AM05 run on Zn4HgO5 in C2/m, #12 finished: density of states within about 0.2 eV of the Fermi level = 0.151 states/eV per atom
r2SCAN meta-GGA run on CoNi3Ge2 in P4mm, #99, under biaxial strain of +1.6% in the (001) plane finished: density of states within about 0.2 eV of the Fermi level = 0.677 states/eV per atom, energy relative to the unstrained cell = 4.570 meV/atom, mean in-plane stress, positive in tension = 3.806 GPa
rVV10 run on Mo5Cr in C2/m, +1% uniaxial strain along [010] finished: density of states within about 0.2 eV of the Fermi level = 0.659 states/eV per atom
DFT-LDA run on NbCu2 in Fd-3m, #227 finished: density of states within about 0.2 eV of the Fermi level = 1.474 states/eV per atom, largest spin moment on one atom = 0.000 μB
r2SCAN meta-GGA run on K2N2Cl in C2/m, #12, +1.5% [100] uniaxial strain finished: density of states within about 0.2 eV of the Fermi level = 0.535 states/eV per atom, energy relative to the unstrained cell = 0.309 meV/atom, uniaxial stress, positive in tension = 0.307 GPa
r2SCAN-L run on Zr4Pt2NiPd in Pm, #6, under biaxial strain of +1.6% in the (001) plane finished: density of states within about 0.2 eV of the Fermi level = 0.784 states/eV per atom
HSE06 hybrid DFT run on Nb6WPd in I4/mmm finished: density of states within about 0.2 eV of the Fermi level = 0.553 states/eV per atom, shear modulus (Hill average) = 67.87 GPa, Young's modulus (Hill average) = 183.5 GPa, elastic constant C11 = 306.0 GPa, elastic constant C12 = 167.5 GPa, elastic constant C13 = 155.5 GPa
MS0 run on dinickel germanide (Ni2Ge) in P4/nmm, #129, under biaxial strain of -1% in the (001) plane (remark: doubtful: the average over energy may be far from the value at the Fermi level itself, and can even change the other way) finished: density of states within about 0.2 eV of the Fermi level = 0.291 states/eV per atom
r2SCAN meta-GGA run on SrCaIrPtSn4 in Amm2, #38, (001) in-plane biaxial strain of +1%, no out-of-plane cell relaxation finished: density of states within about 0.2 eV of the Fermi level = 0.381 states/eV per atom, energy relative to the unstrained cell = 3.067 meV/atom, mean in-plane stress, positive in tension = 1.975 GPa
WC run on Ta2Cr3 in I4/mmm, #139 finished: density of states within about 0.2 eV of the Fermi level = 0.705 states/eV per atom
PBEsol+D3(BJ) run on CsNaMgPb in Ama2, #40 (remark: doubtful: the average over energy may be far from the value at the Fermi level itself, and can even change the other way) finished: density of states within about 0.2 eV of the Fermi level = 0.392 states/eV per atom
DFT (PBEsol) run on TiNi3 in Pmmn, #59 finished: density of states within about 0.2 eV of the Fermi level = 0.492 states/eV per atom, energy relative to the P63/mmc structure = 57.37 meV/atom
DFT-LDA run on CaZn2As2 in P4/nmm, #129 (remark: doubtful) finished: density of states within about 0.2 eV of the Fermi level = 0.254 states/eV per atom
DFT (PBEsol) run on InSe2 in P-3m1, #164 finished: density of states within about 0.2 eV of the Fermi level = 0.586 states/eV per atom, mean Fermi velocity = 6.481 10⁵ m/s
r2SCAN meta-GGA run on Co3Ni3In2 in R3m, #160 finished: density of states within about 0.2 eV of the Fermi level = 0.948 states/eV per atom, spin polarisation near the Fermi level = -58.61 %, largest spin moment on one atom = 2.074 μB
LDA+SOC run on Sr2Pd4As3 in I-4m2, #119, P = 6 GPa finished: density of states within about 0.2 eV of the Fermi level = 0.485 states/eV per atom